* ZnSc2Mg (space group #123), (110) surface, 7.0 Å thick: GGA-PBEsol vacuum work function 3.58 eV
* Ti4N5 (space group #87), (100) surface, 6.6 Å thick: optB88-vdW vacuum work function 3.29 eV
* Au2Sn3 (space group P63/mmc), (0001) surface, 13.1 Å film: GGA-PBEsol (remark: doubtful) vacuum work function 4.11 eV
* Rh5Cu (space group C2/m), (010) surface, 7.5 Å film: BEEF-vdW vacuum work function 5.27 eV
* Fe4HfGe6 (space group #121), (001) surface, 4.3 Å thick: r²SCAN (remark: doubtful) vacuum work function 4.43 eV
* FeB2 (iron diboride), film, in (10-10) orientation,, approx. thickness 10 Å, Co instead of the outermost Fe: LDA vacuum work function 5.05 eV
* Ru2CsAs2 (space group #139), (101) surface, 3.9 Å thick: r2SCAN+D3(BJ)-ATM vacuum work function 4.15 eV
* Ir4Sc5Mg (space group #123), (110) surface, 8.9 Å thick: HISS vacuum work function 4.01 eV
* SnScSr, film, in (100) orientation,, approximately 7 Å thick, indexed in the ordered unit cell, with Mn on the outermost Sc sites: HSE06 vacuum work function 3.17 eV
* NiSbO2 (space group #20), (001) surface, 9.8 Å thick: GGA-PBEsol vacuum work function 5.36 eV
* Ir2Mg2Sr, film, in (100) orientation,, approximately 11 Å thick, indexed in the ordered unit cell, with Rh on the outermost Ir sites: HISS vacuum work function 3.70 eV
* RhIr2Sc4 (space group #166), (10-11) surface, 7.6 Å thick: v2-sregTM vacuum work function 3.10 eV
* RhMn3 (space group #221), (111) surface, 8.2 Å thick: HSE06 vacuum work function 4.84 eV
* Sn2Se3 (tin sesquiselenide) (space group #167), (0001) surface, 9.7 Å thick: vdW-DF-cx vacuum work function 4.57 eV
* SnPbPo2 (space group #166), (11-20) surface, 6.9 Å thick: r²SCAN vacuum work function 4.32 eV
* CoAg2Cu3 (space group P-3m1), (11-20) surface, 8.0 Å film: GAM vacuum work function 4.09 eV
* Zr3CAs (space group #63), (110) surface, 13.3 Å thick: HISS vacuum work function 3.46 eV
* In3CuAgAu (space group #12), (110) surface, 14.1 Å thick: vdW-DF-cx vacuum work function 4.09 eV
* Ag2BaBSe4 (space group #121), (100) surface, 13.6 Å thick: LDA vacuum work function 5.28 eV
* In2Ti2N (space group #166), (10-11) surface, 8.1 Å thick: HISS vacuum work function 3.48 eV
* CrV3 (space group #123), (110) surface, 8.2 Å thick: r²SCAN vacuum work function 4.82 eV
* PdSc3O (space group #63), (110) surface, 9.5 Å thick: r²SCAN vacuum work function 3.30 eV
* GaAg2Y8, film, in (100) orientation,, approximately 8 Å thick, indexed in the ordered unit cell, with Li on the outermost Ag sites: r²SCAN vacuum work function 2.95 eV
* Ag5IrSc6 (space group #65), (010) surface, 21.4 Å thick: optB86b-vdW vacuum work function 3.84 eV